Compound  Space group  System  Functional  Remark  Result  lab value
CuLi₄NBrCl  Imm2, No. 44  biaxially strained by +0.5% in the (010) plane  DFT-PBEsol  -  lowest optical phonon at the zone centre (negative if imaginary) 88.06 cm⁻¹  -
GaAlZn₃CdAg₂S₈  P1, No. 1  -  DFT-HSE06  -  calculated band gap 2.89 eV  -
NbTl₂FrS₄  I-42m, No. 121  uniaxial [110] strain of -0.8%  DFT-PBEsol  -  static dielectric constant 15.1  -
ordered Ta₀.₅Nb₀.₅As₂  Cm, No. 8  uniaxial [001] strain of -3%  WC  -  energy relative to the unstrained cell 12.95 meV/atom; uniaxial stress, positive in tension -7.237 GPa  -
Ni₃IrSc₂  R-3m, No. 166  -  rSCAN  doubtful: it includes the strain energy of another functional's geometry  formation energy -0.64 eV per atom  -
NiCo₄  Immm, No. 71  +2.4% equibiaxial strain in (100), other strain components zero  DFT-HSE06  -  density of states within about 0.2 eV of the Fermi level 0.270 states/eV per atom; spin polarisation near the Fermi level -10.48 %; largest spin moment on one atom 2.229 μB; energy relative to the unstrained cell -0.017 meV/atom; mean in-plane stress, positive in tension 7.203 GPa  -
Zn₃CdMg₂S₆  P3m1, No. 156  -  MACE-MPA-0+D3(BJ) (machine-learned potential)  -  lowest optical phonon at the zone centre (negative if imaginary) 26.36 cm⁻¹  -
tetragonal TiBaO₃  -  -  DFT-HSE06  -  formation energy -3.23 eV per atom  formation enthalpy = -1659.8 kJ/mol (298 K)